First-principles data

DFT (LDA) predicts that KCaClBr₂ (Cmcm, #63) has a mean atomic volume of 28 Å³/atom.